compound	space group	method	formation energy [eV per atom]
Pb2ZnCoO6	R3	r2SCAN+U	-1.23
ZrNiRhCu	Pmmm	r²SCAN	-0.50
BaPbSn	P3m1	r²SCAN	-0.67
C₈H₁₆HgMnN₁₂S₈	I4̄	r2SCAN+rVV10	-0.18
NiUSe₃	Pnma	r²SCAN	-1.04
ScCoNiP₂	I4̄m2	r²SCAN	-0.97
Ba₃CuIn	C2/m	r²SCAN	-0.20
Pd₂Ag₂Bi	C2/m	r²SCAN	-0.10
RbAu₃Se₂	P3̄m1	r2SCAN+rVV10	-0.44
Ca₃CuIn₃Si₂	P6̄2m	r²SCAN	-0.47
Ni₂Ir	Cm	r²SCAN	0.05
Y₂Cu₂Se	R3̄m	r²SCAN	-0.95
Mn₂Al	Cmcm	r²SCAN	-0.20
C17H22O5S	P1	r2SCAN+rVV10	-0.26
Mg₅NiAg	P4/mmm	r²SCAN	-0.04
OsSe₂Cl₁₂	Fdd2	r2SCAN+rVV10	-0.58